{"compound": "4H-silicon carbide", "space_group": "P63mc, #186", "system": "substitutional W on the Si site (WSi), 4H polytype, charge 0, spin 1, on the quasi-cubic site of Si, about C3v symmetry, nucleus: C with 4 Si at 1.88 to 1.89 Å, 4.88 Å from the atom with the most spin, mean of 3 alike", "method": "r2SCAN on HSE06 geometries", "remark": "in a test radical the isotropic part was over 25% off the all-electron value", "isotropic ¹³C hyperfine coupling a [MHz]": 2.33, "axial ¹³C hyperfine coupling b (A∥ = a + 2b) [MHz]": 0.38}
{"compound": "diamond (carbon)", "system": "substitutional N atom complexed with an interstitial H atom (N_C–H_i), charge +1, spin 1/2, about C3v symmetry, nucleus: C with 4 C at 1.48 to 1.55 Å, 1.48 Å from the atom with the most spin, mean of 3 alike", "method": "HSE06", "isotropic ¹³C hyperfine coupling a [MHz]": -18.6, "axial ¹³C hyperfine coupling b (A∥ = a + 2b) [MHz]": 2.07, "net spin on the atom (in its Voronoi cell) [electrons]": 0.003, "net s spin on the atom (in its PAW sphere) [electrons]": -0.003, "net p spin on the atom (in its PAW sphere) [electrons]": -0.005}